Simulation summary

[LDA] marcasite FeTe2 in Pnnm, (010) surface, 12.2 Å film (remark: doubtful): E_surf = 1.20 J/m²
[GGA-PBE] Sn₄CuAu₃ in C2/m, (100) slab, 16.1 Å thick layer (remark: doubtful: it includes the strain energy of another functional's geometry): E_surf = 0.74 J/m²
[PBE+D3] chalcostibite copper antimony disulfide, (010) slab, 5.7 Å thick layer (remark: doubtful: it includes the strain energy of another functional's geometry): E_surf = 0.53 J/m²
[PET-OMAD-S (machine-learned potential)] AlCu₃ in P2₁/m, (010) slab, 6.7 Å thick layer: E_surf = 1.74 J/m²